a free-standing (111) film of 5 cation layers cut from polar orthorhombic (Pca21) ZrO2, polar axis c, with 3 HCl taken up on each face per 46 Å² cell by r2SCAN+rVV10 (remark: not checked against measurements; it may have no barrier to the lower form; only metastable) -> mean bond length of Cl bound to 1 cation (at the polarization's negative face) 2.51 Å, mean Bader charge of Cl bound to 1 cation (at the polarization's negative face) -0.66 e, mean bond length of Cl bound to 2 cations (at the polarization's negative face) 2.63 Å, mean Bader charge of Cl bound to 2 cations (at the polarization's negative face) -0.67 e, mean bond length of O bound to 3 cations (at the polarization's negative face) 2.11 Å, mean Bader charge of O bound to 3 cations (at the polarization's negative face) -1.30 e
CH$_3$C(O)CHC(CH$_2$)O* dissociation to CH$_2$C(O)CHC(CH$_2$)O* + H* at the (10-11) surface of ruthenium by harmonic transition-state theory on r2SCAN+rVV10//rev-vdW-DF2 (remark: the same calculation in rev-vdW-DF2 missed its lab check on barriers) -> log10 of the forward rate constant in s⁻¹ (200 °C) 11.9, log10 of the forward rate constant in s⁻¹ (300 °C) 12.0, log10 of the forward rate constant in s⁻¹ (400 °C) 12.1, log10 of the backward rate constant in s⁻¹ (300 °C, per site at unit coverages) 5.9
dissociative electron attachment to gas-phase HfCl$_3$(NH$_2$) forming NH$_2$⁻ and HfCl$_3$ by CCSD(T)//ωB97X-D3(BJ) (remark: not checked against measurements) -> thermochemical threshold energy at 0 K 3.90 eV
pair of neutral Zr and Tl atoms in vacuum, collision: head-on, energy: CM frame, electronic state: lowest found by scalar-relativistic Hartree-Fock (remark: not checked against measurements; lacks spin-orbit coupling, which matters here) -> distance of closest approach (at 1 eV) 2.362 Å, distance of closest approach (at 3 eV) 2.175 Å, distance of closest approach (at 10 eV) 1.892 Å, distance of closest approach (at 30 eV) 1.582 Å, distance of closest approach (at 100 eV) 1.252 Å
the gas-phase ion-pair formation e⁻ + Pt(CO)2(PH3) → Pt(CO)(PH3)⁻ + CO⁺ + e⁻ by r2SCAN-D4//ωB97X-D3(BJ) (remark: not checked against measurements) -> thermochemical threshold energy at 0 K 14.76 eV
oxygen vacancy (V_O) in amorphous indium gallium oxide with In:Ga = 3:1, average of 3 sites, O surrounded by 1 In + 2 Ga by hybrid DFT (HSE06) (remark: a learned potential made the glass; not checked against measurements; the RPA puts such levels lower in energy; leaves out sites that trap nothing; some of its traps are shallow in r2SCAN, and may ionise in a larger cell) -> transition level below conduction band (+2/0) -0.45 eV, transition level below conduction band (+2/0, after any downhill hop at each charge) -0.63 eV, transition level below conduction band (+2/0, with both charges kept at one site) -0.29 eV
gaseous Zn(EtCp), name: (ethylcyclopentadienyl)zinc by ωB97M-V//ωB97X-D3(BJ) -> change in the cation's energy on relaxing from the neutral's geometry -0.37 eV, change in the anion's energy on relaxing from the neutral's geometry (the anion is in loosely held pieces) -0.56 eV
amorphous In-Ga-Zn oxide (In:Ga:Zn = 3:1:2), O atom (bonded to 3 In and 1 Ga at 1.85 to 2.42 Å), defect-free, quenched sample 1 by HSE06 on r2SCAN geometries (remark: such values missed their lab check; a learned potential made the glass) -> quadrupole coupling C_Q of ¹⁷O -4.13 MHz